Calculated properties

formula; space group; system; method; remark; result; experiment
cubic Ba₂CaUO₆; Fm3̄m, No. 225; -; HSE06; -; "density ρ 6.582 g cm⁻³; mean nearest-neighbor separation 2.284 Å; cell length a 8.683 Å; average Ca-site bond length (6 nearest neighbors) 2.283 Å"; -
GeAs2Te4; R-3m; +2% uniaxial strain along [11-20]; rev-vdW-DF2; doubtful: the gap is so narrow that the bands may be crossed or inverted; computed minimum vertical band gap 0.167 eV; -
orthorhombic NiPtAgCuRu₄; Pmm2, No. 25; -; SOGGA; -; computed E_gap 0.00 eV; -
tetragonal NdPd₂Pb₂; I4/mmm, No. 139; -; mBEEF; not the ground state; computed E_gap 0.00 eV; -
trigonal BaSi₂; -; -1.5% biaxial strain in the (11-20) plane; HSE06; -; "density of states within about 0.2 eV of the Fermi energy 0.229 states/eV per atom; ⟨vF⟩ 6.751 10⁵ m/s"; -
Sn4PbSe5; I4/m; -; PBEsol; -; heat of formation -0.46 eV/atom; -
Ga5N2P2As; C2221; -; r2SCAN; -; average volume per atom 16.6 Å3/atom; -
Ti4HfSiN2; P-6m2; -; r2SCAN+rVV10; -; density of states within about 0.2 eV of the Fermi energy 0.602 states/eV per atom; -
SnSe2; R-3m; -; LDA; doubtful: it includes the strain energy of another functional's geometry; heat of formation -0.31 eV/atom; SnSe2 (P-3m1): formation enthalpy -124.7 kJ/mol, or -0.4308 eV/atom (298 K)
orthorhombic FeSnPb; Ima2, No. 46; -; MACE-MPA-0 (machine-learned potential); -; heat of formation 0.21 eV/atom; -
orthorhombic Y₄GeBiSe₂; Imma, No. 74; -2% biaxial strain in the (001) plane; PBEsol; -; average volume per atom 24.5 Å3/atom; -
triclinic AlGa₃Si₄O₁₄; P1, No. 1; -; SevenNet-0 (machine-learned potential); -; "G_VRH 64.43 GPa; aggregate Young's modulus Y (VRH) 162.0 GPa; Poisson's ratio νH in the Hill approximation 0.257; isotropic aggregate VP 7.197 km/s; transverse acoustic velocity vT in polycrystalline form 4.114 km/s; ΘD (elastic) 605.6 K"; -